Computed values

r²SCAN gives Al3IrNb12 (space group Pmmm) a closest Nb–Nb contact distance of 2.47 Å, a distance between the nearest niobium and aluminum atoms of 2.86 Å and a distance between the nearest niobium and iridium atoms of 2.86 Å.
HSE06 gives Ba3Bi2O7 (space group I4/mmm) a calculated band gap in the presence of spin-orbit coupling of 0.00 eV.